{"formula": "B3 beryllium selenide", "case": "I_Se, x_I = 12.5%", "xc": "HSE06", "calculated widest gap near the Fermi level [eV]": 2.208, "calculated gap between filled and empty levels [eV]": 0.000, "lab value": "undoped BeSe (F-43m): band gap = 4.2 eV"}
{"formula": "Ca3BPO3", "sg": "P6_3/mmc, No. 194", "case": "Ni_B, 1 of 6 replaced", "xc": "DSH", "calculated widest gap near the Fermi level [eV]": 2.654, "calculated gap between filled and empty levels [eV]": 0.000, "net spin moment of the cell [μB]": 3, "largest spin moment on one atom [μB]": 1.763}